aqueous-phase reaction of HF with the cyclic silicon nitride cluster Si(OH)2NH(SiH2NH)3 that breaks the Si–N bond of Si(OH)2-NH, 3 further explicit waters, etchant at 1 mol/L, associative path | ωB97M-V/SMD//B3LYP-D4 (remark: this method missed its lab check) | Gibbs free energy of the reactant complex relative to the separated reactants at 25 °C 29.2 kJ/mol | activation free energy from the separated reactants to the first transition state (Si–F bond formation) at 25 °C 45.0 kJ/mol | ΔG of the first intermediate (adduct) vs. separated reactants at 25 °C 2.3 kJ/mol | Gibbs free energy of the second intermediate (adduct) relative to the separated reactants at 25 °C 0.9 kJ/mol | ΔG_TS2 relative to the free reactants (Si-N breaking, T = 25 °C) 7.7 kJ/mol | product-complex free energy at 25 °C, referenced to the free reactants -31.6 kJ/mol
amorphous HfO2 with 6.7 OH/nm², reaction O-H* + HfCl4 → O-HfCl3* + HCl at a full inhibitor layer of bis(dimethylamino)dimethylsilane (bound by SiMe2(NMe2)2 + H* → SiC4H12N* + C2H7N; 1.7 per nm²), 1.19 nm² cell | r2SCAN+rVV10 (remark: one patch of a glass that a learned potential made) | length of the reacting H–Cl bond in the transition-state structure 1.39 Å | length of the reacting Hf–O bond in the transition-state structure 2.11 Å | length of the reacting O–H bond in the transition-state structure 1.50 Å | length of the reacting Hf–Cl bond in the transition-state structure 3.10 Å
gaseous In(SiH3)2, name: bis(silyl)indium | binary-encounter-Bethe (BEB) theory on Hartree-Fock orbitals with an ωB97M-V threshold (remark: not checked against measurements) | k_ion (Maxwellian electrons, k_BT = 2 eV) 1.2e-15 m³/s | k_ion (Maxwellian electrons, k_BT = 3 eV) 6.1e-15 m³/s | k_ion (Maxwellian electrons, k_BT = 5 eV) 2.9e-14 m³/s | k_ion (Maxwellian electrons, k_BT = 10 eV) 1.2e-13 m³/s
Hf0.5Zr0.5O2:Y,H (P21/c monoclinic) with 3.12% cation-site Y and 1.56% anion-site H, stress-free, one quasi-random Zr16Hf15YO63H cell | r2SCAN+rVV10 (remark: not checked against measurements) | B_H 183 GPa | shear modulus (Voigt–Reuss–Hill average) 96 GPa